Within r²SCAN, Ag3Sb in Pmmn is found to have an Im ε_inter at ħω = 3 eV of 15 and an Im ε_inter at ħω = 5 eV of 4.9.

ordered PdGe0.5Si0.5 in #31 was studied in r²SCAN, where its ρλ along the worst axis equals 18.7 ×10⁻¹⁶ Ω m².

Within r²SCAN, the Zr-Pd-In compound Zr8Pd3In in #123 is found to have a hyperbolic spectral bandwidth Δ(ħω) of 0.00 eV and an interband ε2 averaged over 800–2500 nm of 37.

Within r²SCAN+U+rVV10, cobalt fluoroborate in #15 is found to have a modulus of rigidity of 9.3 GPa, an elastic modulus (E) of 22.9 GPa, a Poisson's ratio ν of 0.23, a mass per unit volume of 3.09 g/cc, a B of 12.2 GPa and a universal anisotropic index of 1.9.

Within r²SCAN+rVV10, As2 C4 F18 N2 Zn1 in #14 is found to have an EFG Vzz (Zn) of -8.31 ×10²¹ V/m², an EFG asymmetry parameter η at the Zn site of 0.16, a Zn quadrupolar coupling constant CQ (absolute value) of 24.5 MHz, a position of the highest-frequency peak in the zinc NQR spectrum of 7.32 MHz, an EFG Vzz (As) of -4.24 ×10²¹ V/m² and an EFG asymmetry parameter η at the As site of 0.42.

Within r²SCAN, Cu1 S2 Se3 Y6 in #12 is found to have a modulus of rigidity of 47.5 GPa, an elastic modulus (E) of 118 GPa, a Poisson's ratio ν of 0.24, a mass per unit volume of 5.39 g/cc, a B of 76.9 GPa and a universal anisotropic index of 0.75.

the Sr-Y-Ag-Al compound SrY2Ag2Al7 in #166 was studied in r²SCAN, where its unscreened free-electron (Drude) plasma energy equals 3.94 eV, its minimum unscreened plasma energy over polarizations equals 3.41 eV, its lowest plasmon frequency equals 13.59 eV, its solar absorptance of an opaque sample equals 41 %, its light transmittance τv of a 10 nm layer equals 18 % and its hyperbolic spectral bandwidth Δ(ħω) equals 0.00 eV.

Within r²SCAN+rVV10, Cs3Sc2ZrTe6 in C2/m is found to have a site-projected magnetic moment of Sc of 0.04 μ_B and a site-projected magnetic moment of Zr of 0.17 μ_B.